[transition-state theory on ωB97M-V//r2SCAN+rVV10] methylated a-SiO2 (SiOCH model) with 2.8 Si-CH3 and 1.4 OH per nm², reaction C4H12NSi* + NH3 → C4H14N2Si + H* at a full inhibitor layer of bis(dimethylamino)dimethylsilane (bound by SiMe2(NMe2)2 + H* → SiC4H12N* + C2H7N; 0.7 per nm²), surface cell area 1.45 nm², p = 10 Pa (remark: r2SCAN+rVV10 missed its lab check on layers' densities and losses; one patch of a glass that a learned potential made; the slab may have a lower form): log10 of the net rate per site in s⁻¹, ignoring competing reactions (150 °C) = -14.9, log10 of the net rate per site in s⁻¹, ignoring competing reactions (250 °C) = -12.1, log10 of the net rate per site in s⁻¹, ignoring competing reactions (350 °C) = -10.1, log10 of the net rate per site in s⁻¹, ignoring competing reactions (450 °C) = -8.7